Simulation summary

* PtCoO2 [R-3m], Re substituting for Co, 1 in 7: DFT-r2SCAN (remark: doubtful) average DOS within approximately ±0.4 eV of the Fermi level 0.339 states/eV per atom, spin polarization around the Fermi energy -25.97 %, total magnetic moment per cell 2.243 μ_B
* Hg3ZnTe4 [#7]: PET-MAD-S 1.6+D3(BJ) (machine-learned potential) atomic volume 33 Å³/atom
* LiSbS [#11], bismuth substituting for sulfur, on 1 of 8 sublattice sites: r2SCAN+D3(BJ)-ATM total magnetic moment per cell 0.977 μ_B, largest atomic spin magnetic moment 0.306 μ_B
* Mo3Al8 [#12], antimony substituting for molybdenum (11-fold site), on 1 of 9 sublattice sites: DFT-PBEsol average DOS within approximately ±0.4 eV of the Fermi level 0.344 states/eV per atom
* (11-20)-oriented CsY2TlSe4 surface [#187], t_film = 6.2 Å: DFT-HSE06 calculated direct band gap 2.391 eV
* Ta2NbSi2 [#127], manganese substituting for niobium, on 1 of 6 sublattice sites: TPSS average DOS within approximately ±0.4 eV of the Fermi level 0.521 states/eV per atom, spin polarization around the Fermi energy -3.10 %, total magnetic moment per cell 3.499 μ_B, largest atomic spin magnetic moment 3.035 μ_B
* (001)-oriented Ta3WRu2 surface [#74], t_film = 20.1 Å: DFT-PBEsol surface energy γ 3.0 J/m2
* Ga5AlN4P2 [#143], neutral nitrogen-site vacancy (next to 1 Al and 3 Ga), 36-atom cell, chemical potentials of the pure elements: DFT (LDA) (remark: doubtful: it includes the strain energy of another functional's geometry) formation enthalpy 3.5 eV